DFT results

r2SCAN predicts that TaV2B (Cmcm) has a calculated Eg^SOC of 0.00 eV. r2SCAN predicts that Mg6Ni5 (Immm) has a Fermi-level density of states of 0.36 per eV per atom. r2SCAN gives Nb3CrGa2C2 (P3m1) a ⟨V_Bader⟩(Nb) of 13.7 Å3, a ⟨V_Bader⟩(Cr) of 10.1 Å3, a ⟨V_Bader⟩(Ga) of 19.1 Å3 and a ⟨V_Bader⟩(C) of 10.9 Å3. r2SCAN gives Zr5Al11 (#99) a bulk resistivity times mean free path along the axis where the product is largest of 68.4 ×10⁻¹⁶ Ω m². r2SCAN+rVV10 gives K4SbBr (#15) a shortest K–Br distance of 3.28 Å and a shortest K–Sb distance of 3.48 Å. r2SCAN predicts that VWCr14 (#65) has an average V Bader charge of 0.59 e, an average W Bader charge of -0.83 e and an average Cr Bader charge of 0.02 e. HSE06 predicts that Ba2SrZn3F12 (#166) has a calculated bandgap energy of 7.00 eV. r2SCAN predicts that Sc6AlSi2 (#71) has a calculated bandgap energy of 0.00 eV.